atomic nitrogen incorporated interstitially just below the Si-terminated (011) facet of PtSi, cell convention b < a < c, N, 1.3 nm⁻², most stable site located 2.37–4.73 Å under the surface by BEEF-vdW on rescaled rev-vdW-DF2 geometries (remark: the same calculation in rev-vdW-DF2 missed its lab check on pure metals) -> energy of absorption per N atom from NH3 gas with release of 3/2 H2 gas (negative if exothermic) 2.46 eV
atomic fluorine incorporated interstitially just below the (110)-oriented Rh surface, 1.6 F atoms/nm², lowest-energy site within 2.15 Å below the surface by RPBE on rescaled rev-vdW-DF2 geometries (remark: the same calculation in rev-vdW-DF2 missed its lab check on pure metals; a host atom moved far off its site) -> fluorine incorporation energy for μ_F = E(HF) − ½ E(H2) (gas-phase references, negative if exothermic) 4.26 eV, energy difference ΔE with respect to F at the surface adsorption site 4.25 eV
subsurface interstitial P in stepped Ir(211), 1.4 P atoms/nm², lowest-energy site within 2.15 Å below the surface by BEEF-vdW on rescaled rev-vdW-DF2 geometries (remark: the same calculation in rev-vdW-DF2 missed its lab check on pure metals; a host atom moved far off its site; metastable, as a structure with a displaced host atom lies lower) -> energy of absorption per P atom from PH3 gas with release of 3/2 H2 gas (negative if exothermic) 0.01 eV, energy difference ΔE with respect to P at the surface adsorption site 2.56 eV